{"compound": "Sr2Sb2Te", "system": "thin film exposing the (101) face, about 12 Å thick, orientation given in the ordered crystal's axes, with bismuth in place of the outermost antimony", "method": "DFT (r2SCAN)", "calculated band gap [eV]": 0.40}
{"compound": "Ni2CoSi6", "space_group": "C2/m, monoclinic", "system": "(100) slab, t_film = 3.8 Å", "method": "DFT (PBEsol)", "work function [eV]": 4.73}